Computed values

Compound & Space group & Method & Result \\
\hline
Nb$_{3}$ScO$_{6}$ & P6$_{3}$22, hexagonal & r2SCAN & electronic part of the relative permittivity (ε$_{el}$) 9.00; frequency of the lowest-lying optic mode at the zone centre 80 1/cm; maximum phonon frequency ω$_{max}$ at Γ (with NAC) 722 1/cm \\
Be$_{4}$CuO$_{5}$ & P-4m2, tetragonal & HSE06, on the structure from r2SCAN+U & electronic part of the relative permittivity (ε$_{el}$) 3.44 \\
HfBaN$_{2}$ & P4/nmm, tetragonal & HSEsol & electronic part of the relative permittivity (ε$_{el}$) 6.11; frequency of the lowest-lying optic mode at the zone centre 72 1/cm; maximum phonon frequency ω$_{max}$ at Γ (with NAC) 772 1/cm \\
ordered BaHf$_{0.375}$Zr$_{0.625}$O$_{3}$ & Pm-3m, cubic & r2SCAN & electronic part of the relative permittivity (ε$_{el}$) 4.43; frequency of the lowest-lying optic mode at the zone centre 35 1/cm; maximum phonon frequency ω$_{max}$ at Γ (with NAC) 806 1/cm; mean infrared-active phonon frequency 136 1/cm; lowest principal static relative permittivity 46.8 \\